We ran AM05 on AlScSb2 [P3m1] (under 4 GPa pressure) and found that its theoretical lowest direct bandgap is 1.062 eV.
We ran PBE on Co3Ag3Sn2 [P4mm] (at 10 GPa) and found that its cell parameter a is 3.084 Å, its unit-cell edge length c is 12.53 Å, its ρ is 10.28 g/cm³, its mean nearest-neighbour distance is 2.634 Å and its mean first-shell distance at the Co site is 2.780 Å.